DFT results

Q: What does MACE-MPA-0 (machine-learned potential) give for Zn2MgO3 (#5) (C2 site ordering, fraction of unlike pairs = 50%)?
A: The relative energy vs. the C2 ordering with 56% heteroatomic pairs is 1.152 meV atom⁻¹.